Compound, System, Theory, Remark, C–H bond length [Å], Shortest C-C bond distance [Å], Longest C–C bond [Å], Vertical position with respect to the top non-H surface atom prior to adsorption [Å]
CH₃-terminated amorphous SiO₂ (4.1 Si-CH₃ nm⁻²), "C atom (in C5H2F6O2; bonded to H and 2 C) of reacted hexafluoroacetylacetone (enol) (turned into C6H5F6O2 (with CH3 from the slab, on Si)), surface coverage 0.69 nm⁻²", r²SCAN+rVV10, "one small patch, and a learned potential made the glass; other products may be lower", 1.08, 1.34, 1.50, 0.1